Relaxed structures from a DFT study of cyclo[CH(SiH3)CHCHCHCH] adsorbed on Si-terminated Mo5Si3(110)

They can include metastable forms and reference structures, such as a clean host or a free molecule. Learned potentials proposed many of the starting structures, and made any amorphous part.

A slab (C5H8Mo30Si25), relaxed in rev-vdW-DF2 with the first 21 atoms held:
68
Lattice="10.0396 0 0 -0.743 10.012 0 0 0 25" pbc="T T F"
Si 9.141 0.834 6
Si 7.344 2.503 6
Si 5.547 4.172 6
Si 3.75 5.84 6
Si 1.953 7.509 6
Si 0.156 9.178 6
Mo 6.842 0.161 7.01
Mo 1.4 1.508 7.01
Mo 3.248 3.498 7.01
Mo 7.846 4.845 7.01
Mo -0.346 6.835 7.01
Mo 4.251 8.183 7.01
Si 4.121 0.834 7.129
Si 0.527 4.172 7.129
Si 6.973 7.509 7.129
Mo 8.93 2.409 8.058
Mo 5.758 2.597 8.058
Mo 5.335 5.746 8.058
Mo 2.164 5.935 8.058
Mo 1.741 9.083 8.058
Mo 8.61 9.272 8.058
Mo 5.007 0.021 9.41
Si 0.759 0.817 9.431
Si 7.507 0.828 9.381
Mo 3.225 1.648 9.421
Mo 1.405 3.338 9.421
Si 3.872 4.17 9.368
Si 7.243 4.154 9.378
Mo -0.349 4.994 9.41
Mo 7.85 6.687 9.43
Si 0.271 7.548 9.381
Si 3.607 7.531 9.378
Mo 6.088 8.323 9.43
Mo 5.729 2.592 10.704
Mo 5.351 5.763 10.725
Mo 2.161 5.904 10.703
Mo 8.951 2.409 10.794
Mo 1.741 9.105 10.793
Mo 8.582 9.242 10.862
Mo 6.75 0.14 11.687
Mo 3.282 3.534 11.726
Mo 7.83 4.835 11.73
Mo -0.359 6.742 11.686
Mo 4.243 8.166 11.73
Si 4.14 0.796 11.779
Si 0.487 4.187 11.778
Mo 1.407 1.516 11.915
Si 6.975 7.51 11.858
Si 7.252 2.473 12.73
Si 1.931 7.414 12.728
Si 5.537 4.17 12.767
Si 3.749 5.83 12.767
Si 9.063 0.829 12.875
Si 0.16 9.1 12.873
H 2.348 2.538 13.07
Si 1.534 1.651 14.548
C 8.948 0.537 14.837
C -0.11 8.963 14.835
C 8.615 8.266 15.036
C 7.621 9.179 15.037
H 2.91 1.354 15.075
H 1.139 3 15.082
H 8.498 7.183 15.087
H 6.552 8.972 15.088
C 0.357 0.381 15.316
H 8.385 1.373 15.276
H 0.773 8.473 15.271
H 0.403 0.429 16.422

A slab (C5H8Mo30Si25), relaxed in rev-vdW-DF2 with the first 21 atoms held:
68
Lattice="10.0396 0 0 -0.743 10.012 0 0 0 25" pbc="T T F"
Si 9.141 0.834 6
Si 7.344 2.503 6
Si 5.547 4.172 6
Si 3.75 5.84 6
Si 1.953 7.509 6
Si 0.156 9.178 6
Mo 6.842 0.161 7.01
Mo 1.4 1.508 7.01
Mo 3.248 3.498 7.01
Mo 7.846 4.845 7.01
Mo -0.346 6.835 7.01
Mo 4.251 8.183 7.01
Si 4.121 0.834 7.129
Si 0.527 4.172 7.129
Si 6.973 7.509 7.129
Mo 8.93 2.409 8.058
Mo 5.758 2.597 8.058
Mo 5.335 5.746 8.058
Mo 2.164 5.935 8.058
Mo 1.741 9.083 8.058
Mo 8.61 9.272 8.058
Mo 5.006 0.015 9.413
Si 0.793 0.819 9.373
Si 7.483 0.809 9.37
Si 3.849 4.183 9.411
Si 7.21 4.182 9.371
Mo -0.351 5 9.405
Mo 7.867 6.7 9.419
Si 0.316 7.525 9.389
Si 3.591 7.512 9.382
Mo 6.084 8.314 9.424
Mo 3.243 1.665 9.451
Mo 1.411 3.349 9.453
Mo 8.919 2.43 10.7
Mo 5.728 2.595 10.737
Mo 5.352 5.744 10.734
Mo 2.188 5.893 10.785
Mo 1.756 9.114 10.831
Mo 8.612 9.279 10.758
Mo 6.791 0.147 11.701
Mo 7.894 4.881 11.706
Mo -0.339 6.84 11.719
Mo 4.327 8.193 11.691
Si 4.129 0.793 11.799
Mo 1.314 1.579 11.79
Si 0.498 4.236 11.796
Si 7.006 7.498 11.828
Mo 3.305 3.453 11.935
Si 7.346 2.524 12.72
Si 9.027 0.806 12.753
Si 5.628 4.213 12.789
Si 3.833 5.876 12.798
Si 1.986 7.478 12.837
Si 0.164 9.184 12.859
H 0.406 1.764 13.361
H 3.482 3.08 13.794
Si 2.119 2.216 14.039
C 1.933 8.159 14.682
C 0.885 9.321 14.675
H 1.411 3.169 14.963
C 3.221 8.817 15.034
C 2.424 0.609 15.089
H 4.162 8.267 15.099
C 3.842 0.133 15.203
H 1.659 7.321 15.344
H 4.672 0.806 15.431
H 0.07 9.125 15.386
H 2.071 0.935 16.089

A slab (C5H8Mo30Si25), relaxed in rev-vdW-DF2 with the first 21 atoms held:
68
Lattice="10.0396 0 0 -0.743 10.012 0 0 0 25" pbc="T T F"
Si 9.141 0.834 6
Si 7.344 2.503 6
Si 5.547 4.172 6
Si 3.75 5.84 6
Si 1.953 7.509 6
Si 0.156 9.178 6
Mo 6.842 0.161 7.01
Mo 1.4 1.508 7.01
Mo 3.248 3.498 7.01
Mo 7.846 4.845 7.01
Mo -0.346 6.835 7.01
Mo 4.251 8.183 7.01
Si 4.121 0.834 7.129
Si 0.527 4.172 7.129
Si 6.973 7.509 7.129
Mo 8.93 2.409 8.058
Mo 5.758 2.597 8.058
Mo 5.335 5.746 8.058
Mo 2.164 5.935 8.058
Mo 1.741 9.083 8.058
Mo 8.61 9.272 8.058
Mo 4.997 0.005 9.403
Si 0.774 0.837 9.387
Si 7.453 0.847 9.378
Mo 3.235 1.651 9.399
Mo 1.422 3.354 9.437
Si 3.888 4.181 9.409
Si 7.193 4.167 9.387
Mo -0.36 4.98 9.422
Mo 7.85 6.684 9.43
Si 0.275 7.513 9.376
Si 3.641 7.48 9.373
Mo 6.096 8.326 9.431
Mo 8.957 2.409 10.731
Mo 2.127 5.954 10.727
Mo 1.737 9.117 10.737
Mo 8.587 9.248 10.733
Mo 5.755 2.571 10.775
Mo 5.341 5.757 10.857
Mo 6.827 0.148 11.722
Mo 7.906 4.853 11.71
Mo -0.36 6.816 11.723
Mo 4.259 8.293 11.674
Si 4.121 0.848 11.764
Mo 1.379 1.51 11.775
Mo 3.219 3.491 11.846
Si 0.524 4.177 11.812
Si 6.965 7.493 11.851
Si 9.133 0.807 12.775
Si 7.415 2.516 12.759
Si 3.746 5.93 12.836
Si 1.963 7.568 12.752
Si 0.134 9.165 12.773
Si 5.605 4.123 12.857
H 2.829 4.347 13.339
Si 3.27 2.288 14.146
H 4.032 0.976 14.239
C 5.172 4.469 14.71
C 4.385 5.816 14.667
H 1.94 1.953 14.772
H 5.017 6.702 14.837
H 6.099 4.577 15.297
C 4.197 3.466 15.394
C 3.278 5.629 15.651
H 2.615 6.44 15.959
H 4.717 2.796 16.1
C 3.182 4.349 16.052
H 2.419 3.962 16.73

A slab (C5H8Mo30Si25), relaxed in rev-vdW-DF2 with the first 21 atoms held:
68
Lattice="10.0396 0 0 -0.743 10.012 0 0 0 25" pbc="T T F"
Si 9.141 0.834 6
Si 7.344 2.503 6
Si 5.547 4.172 6
Si 3.75 5.84 6
Si 1.953 7.509 6
Si 0.156 9.178 6
Mo 6.842 0.161 7.01
Mo 1.4 1.508 7.01
Mo 3.248 3.498 7.01
Mo 7.846 4.845 7.01
Mo -0.346 6.835 7.01
Mo 4.251 8.183 7.01
Si 4.121 0.834 7.129
Si 0.527 4.172 7.129
Si 6.973 7.509 7.129
Mo 8.93 2.409 8.058
Mo 5.758 2.597 8.058
Mo 5.335 5.746 8.058
Mo 2.164 5.935 8.058
Mo 1.741 9.083 8.058
Mo 8.61 9.272 8.058
Mo 5.001 0.014 9.419
Si 0.788 0.839 9.403
Si 7.481 0.825 9.373
Mo 1.408 3.343 9.447
Si 3.858 4.157 9.402
Si 7.222 4.18 9.38
Mo -0.354 4.997 9.412
Mo 7.855 6.692 9.428
Si 0.282 7.513 9.382
Si 3.616 7.506 9.378
Mo 6.084 8.325 9.423
Mo 3.232 1.659 9.458
Mo 8.963 2.412 10.738
Mo 5.741 2.59 10.713
Mo 5.324 5.737 10.723
Mo 1.731 9.12 10.745
Mo 8.608 9.269 10.722
Mo 2.177 5.895 10.755
Mo 6.8 0.143 11.707
Mo 7.887 4.87 11.729
Mo -0.361 6.803 11.725
Mo 4.253 8.214 11.717
Si 4.124 0.826 11.816
Si 0.515 4.189 11.79
Si 6.963 7.514 11.822
Mo 1.358 1.493 11.943
Mo 3.293 3.514 11.956
Si 7.34 2.499 12.709
Si 1.946 7.514 12.738
Si 9.055 0.781 12.779
Si 5.635 4.235 12.77
Si 3.766 5.917 12.809
Si 0.12 9.12 12.798
H 4.32 3.244 13.421
H 1.221 1.653 13.763
Si 2.193 2.926 14.086
H 1.172 3.837 14.716
H 3.571 0.044 14.864
H 6.101 0.779 15.219
C 3.922 1.001 15.249
C 5.22 1.38 15.444
C 3.037 2.12 15.639
C 5.244 2.72 15.997
C 3.961 3.161 16.16
H 6.147 3.278 16.244
H 2.178 1.861 16.281
H 3.645 4.123 16.559

A slab (C5H8Mo30Si25), relaxed in rev-vdW-DF2 with the first 21 atoms held:
68
Lattice="10.0396 0 0 -0.743 10.012 0 0 0 25" pbc="T T F"
Si 9.141 0.834 6
Si 7.344 2.503 6
Si 5.547 4.172 6
Si 3.75 5.84 6
Si 1.953 7.509 6
Si 0.156 9.178 6
Mo 6.842 0.161 7.01
Mo 1.4 1.508 7.01
Mo 3.248 3.498 7.01
Mo 7.846 4.845 7.01
Mo -0.346 6.835 7.01
Mo 4.251 8.183 7.01
Si 4.121 0.834 7.129
Si 0.527 4.172 7.129
Si 6.973 7.509 7.129
Mo 8.93 2.409 8.058
Mo 5.758 2.597 8.058
Mo 5.335 5.746 8.058
Mo 2.164 5.935 8.058
Mo 1.741 9.083 8.058
Mo 8.61 9.272 8.058
Mo 5.006 0.012 9.439
Si 0.769 0.81 9.38
Si 7.484 0.823 9.36
Mo 3.228 1.646 9.409
Mo 1.405 3.348 9.413
Si 3.876 4.173 9.372
Si 7.238 4.152 9.357
Mo -0.354 4.985 9.431
Si 0.27 7.505 9.387
Si 3.615 7.52 9.382
Mo 7.855 6.69 9.483
Mo 6.08 8.332 9.471
Mo 8.931 2.391 10.749
Mo 5.734 2.605 10.709
Mo 5.354 5.799 10.73
Mo 2.152 5.919 10.723
Mo 1.774 9.042 10.744
Mo 8.58 9.255 10.783
Mo 1.369 1.51 11.719
Mo 3.219 3.459 11.7
Mo 7.874 4.84 11.678
Mo 6.748 0.284 11.758
Si 4.032 0.866 11.789
Si 0.533 4.146 11.832
Mo -0.335 6.801 11.808
Si 6.97 7.585 11.935
Mo 4.253 8.148 11.864
Si 5.545 4.178 12.716
Si 7.407 2.602 12.795
Si 3.736 5.753 12.773
Si 1.974 7.408 12.798
Si 0.271 9.223 12.786
Si 9.096 0.727 12.892
H 6.462 0.99 13.388
H 4.479 8.002 13.699
C 8.94 7.301 13.946
C 7.425 7.426 13.862
Si 5.366 9.338 13.971
H 6.9 6.518 14.205
C -0.584 8.686 14.404
H 9.275 6.484 14.603
C 8.239 9.635 14.553
C 7.016 8.677 14.657
H 4.515 9.96 15.038
H 0.07 8.65 15.289
H 9.071 0.281 15.431
H 6.889 8.397 15.722
